Simulation summary

compound	symmetry	functional	density [g/cc]	decomposition energy (negative if stable) [meV atom⁻¹]
BiAu2Br5	I4/m	r2SCAN+D4	6.60	74